Crystal; Space group; System; Method; Mean nearest neighbour distances (Ta–Al) [Å]; Mean nearest neighbour distances (Hf–Al) [Å]
Ta0.25Hf0.75Al3; I4/mmm; random alloy; DFT-r2SCAN; 2.85; 2.88